Calculated properties

Compound	System	Theory	Remark	Isotropic hyperfine constant a(²⁹Si) [MHz]	Anisotropic HF interaction constant b for ²⁹Si (defined by A∥ = a + 2b) [MHz]
Si	Ga on a lattice site complexed with S on a lattice site, charge 0, spin 1/2, about C3v symmetry, nucleus: Si with 4 Si at 2.36 Å, 4.5 Å from the atom with the most spin, mean of 3 alike	PBEsol on HSE06 geometries	probably depends on the cell's size; the isotropic part lacks core polarization	-11.6	0.04